First-principles data

tetragonal SnBi4 (I4/mmm, #139) was studied in DFT-r2SCAN (remark: doubtful: the k-mesh, or the interpolation on it, may be too coarse), where its density of states within about 0.2 eV of the Fermi energy equals 0.587 states/eV per atom.

Within DFT-r2SCAN, orthorhombic ordered Zr0.5Ti0.5H (Pmmm, #47) (under uniaxial strain of +1% in the [010] direction) is found to have a density of states within about 0.2 eV of the Fermi energy of 0.471 states/eV per atom and a ⟨v_F⟩ of 3.291 10⁵ m/s.

Within DFT (LDA), orthorhombic Cu3Ir (Cmmm, #65) (at 12 GPa) is found to have a density of states within about 0.2 eV of the Fermi energy of 0.531 states/eV per atom and a ⟨v_F⟩ of 5.239 10⁵ m/s.

Within DFT (LDA), rhombohedral PbSi3C4 (R3m, #160) (constrained to the GeSi3C4 lattice) is found to have a density of states within about 0.2 eV of the Fermi energy of 0.286 states/eV per atom.

trigonal Zn3Se2Te (P-3m1, #164) was studied in DFT-PBEsol, where its density of states within about 0.2 eV of the Fermi energy equals 0.255 states/eV per atom, its arithmetic mean of the Voigt and Reuss shear moduli equals 34.36 GPa, its Young's modulus (Voigt–Reuss–Hill average) equals 89.53 GPa, its stiffness matrix element C11 equals 118.2 GPa, its stiffness matrix element C12 equals 56.17 GPa and its stiffness matrix element C13 equals 51.61 GPa.

Within DFT (LDA), trigonal SnPdAuIn (P3m1, #156) is found to have a density of states within about 0.2 eV of the Fermi energy of 0.507 states/eV per atom and a ⟨v_F⟩ of 7.927 10⁵ m/s.

Within DFT-PBE, hexagonal SnPt2Li (P63/mmc, #194) (biaxial ε_∥ = +0.75%, (0001) plane) (remark: doubtful) is found to have a density of states within about 0.2 eV of the Fermi energy of 0.404 states/eV per atom.

Ca3In3CdPb (R-3m) (on the lattice of Ca3La3CdPb) was studied in RPBE, where its density of states within about 0.2 eV of the Fermi energy equals 0.648 states/eV per atom.

Within PW91, TiNbCN (R3m) is found to have a density of states within about 0.2 eV of the Fermi energy of 0.354 states/eV per atom and a ⟨v_F⟩ of 6.066 10⁵ m/s.

orthorhombic ordered Ta0.5Nb0.5O2 (Cmmm, #65) was studied in LAK, where its density of states within about 0.2 eV of the Fermi energy equals 0.437 states/eV per atom.

tetragonal VO2Br (P4/mmm, #123) was studied in DFT-PBE, where its density of states within about 0.2 eV of the Fermi energy equals 0.237 states/eV per atom and its ⟨v_F⟩ equals 2.810 10⁵ m/s.

rhombohedral BiGaFe3 (R-3m, #166) (+1.6% (0001) biaxial strain, out-of-plane dimension fixed) was studied in DFT-PBEsol, where its density of states within about 0.2 eV of the Fermi energy equals 0.657 states/eV per atom, its electron spin polarization in an energy window around E_F equals -7.67 % and its highest spin moment of any atom equals 2.230 μB.